With optB88-vdW, we obtain for hexagonal LiICl$_{2}$ (P6$_{3}$/mmc, No. 194) a m$_{h}$* (harmonic average over directions) of 0.933 m_0. Calculations on GaAlSSe2 (Cc) with DFT (PBEsol) yield a m$_{h}$* (harmonic average over directions) of 0.486 m_0, an arithmetic mean of the Voigt and Reuss shear moduli of 21.71 GPa, a Hill-averaged Young's modulus of 53.21 GPa, an isotropic Poisson ratio (VRH) of 0.226 and an aggregate compressional wave velocity V$_{P}$ of 3.890 km/s. With HISS, we obtain for monoclinic Cu$_{2}$ZnGeTe$_{3}$S (Cm, No. 8) a m$_{h}$* (harmonic average over directions) of 0.269 m_0. With DFT (r2SCAN), we obtain for monoclinic GaAl$_{2}$N$_{2}$P (P2$_{1}$, No. 4) (remark: doubtful) a m$_{h}$* (harmonic average over directions) of 0.561 m_0.